Task: estimate the RPBE result for diffusion of the pair of substitutional Sb and a vacancy on Si sites along the (103)[010] symmetric tilt grain boundary in C11b WSi2 (remark: not checked against measurements).
Answer: segregation energy referenced to the identical defect in bulk WSi2 (negative values favor segregation) -1.01 eV